Calculated properties

| Crystal | Case | Method | Remark | Shortest nonbonded distance from adsorbate Ga to surface Cl [Å] |
|---|---|---|---|---|
| GaMe3 adsorbed on Si0.5Ge0.5(100)-(2×1), with one Cl on each dimer atom | not dissociated, surface concentration 0.82E14 cm-2 | r2SCAN+rVV10 | one random arrangement of the alloy; at best metastable, as a reacted form is lower in r2SCAN+rVV10 | 2.94 |